A (010) slab of TiZrHfN₃ (#44) (d_slab = 4.4 Å) was studied in PET-OMAD-S (machine-learned potential), where its specific surface energy equals 1.39 J m⁻².
Within PET-OMat-S (machine-learned potential), AgK₃Se₂O₈ (#164) is found to have a V/N of 17.3 Å3/atom.
A (112̄0) slab of GaInAs₂ (#156) (d_slab = 4.1 Å) was studied in DFT (PBEsol), where its mean nearest-neighbour distance equals 2.449 Å, its slab thickness d between the centres of the outermost atoms equals 2.784 Å and its shortest interatomic distance equals 2.401 Å.
Within RPBE, a (100) slab of MnYAs₂ (#129) (d_slab = 7.7 Å) (remark: doubtful: it includes the strain energy of another functional's geometry) is found to have a specific surface energy of 1.05 J m⁻².
MgGe₂O₅ (#2) was studied in mBJ (remark: doubtful), where its hole eff. mass (directional harmonic avg.) equals 3.528 m_e.
Within DFT (PBE), a (112̄0) slab of aluminium oxide (Al₂O₃) (#148) (d_slab = 4.8 Å) is found to have a mean nearest-neighbour distance of 1.752 Å, a slab thickness d between the centres of the outermost atoms of 4.129 Å and a shortest interatomic distance of 1.705 Å.
Within SCAN, HgCdSr₂ (#225) is found to have a V/N of 31.4 Å3/atom.
Within DFT (PBEsol), MnCdS₂ (#160) (remark: not the ground state) is found to have a net magnetization of 1.25 μB per atom.
Within r2SCAN meta-GGA, a (100) slab of PdPtSi₂ (#31) (d_slab = 7.1 Å) is found to have an electron work function of 4.85 eV.
Within WC, oxygen replacing nitrogen (O(N)) (next to 2 Hf and 4 Zr) in ZrHfN₂ (#12) (O doping level: 25%) is found to have a mean density of states in a window of roughly ±0.4 eV centred on E_F of 0.344 states/eV per atom.
Within PBE+D3(BJ), a 2D sheet of titanium(IV) sulfide (TiS₂) (#164) (N = 3 layers) is found to have a cleavage energy E_cl of 0.56 J m⁻².
Within PET-MAD-S 1.6 (machine-learned potential), a (101̄0) slab of NbSiC₂ (#186) (d_slab = 11.0 Å) is found to have a specific surface energy of 1.71 J m⁻².